Task: estimate the r2SCAN ΔSCF on r2SCAN+rVV10 geometries result for a Cl atom (bonded to 3 Ru of the surface; one of 2 alike) of reacted Si2Cl6 (split into Cl4Si2 (on O and Ru) and 2 × Cl (on Ru)) on Ru(0001)-p(2×2)-O (θ = 1/4, hcp sites) (coverage 0.99 × 10¹⁴ cm⁻²) (remark: not checked against measurements; other products may be lower).
Answer: core-level Cl 2p3/2 binding-energy shift (relative to Cl bonded to Si in gaseous Si2Cl6, after adding the adsorbate-free surface's work function) -2.72 eV, initial-state part of the Cl 2p3/2 shift (relative to Cl bonded to Si in gaseous Si2Cl6, after adding the adsorbate-free surface's work function) 0.45 eV and final-state (screening) part of the Cl 2p3/2 shift (relative to Cl bonded to Si in gaseous Si2Cl6, after adding the adsorbate-free surface's work function) -3.17 eV